{"formula": "Ca3 Ga3 O14 Sb1 Si2", "sg": "P321", "case": "free carriers (electrons)", "xc": "HSE06 + SOC", "S at carrier concentration 1e+18 cm⁻³ and T = 600 K [uV/K]": -481, "S at carrier concentration 1e+19 cm⁻³ and T = 600 K [uV/K]": -286, "S at carrier concentration 1e+20 cm⁻³ and T = 600 K [uV/K]": -116}
{"formula": "Be1 Te2 Zn1", "sg": "R3m", "xc": "DFT-r2SCAN", "NLO coefficient d_powder [pm/V]": 20.1, "maximum SHG coefficient d for parallel pump and harmonic polarizations [pm/V]": 29.9, "nonlinear optical Miller delta δM [pm/V]": 0.079}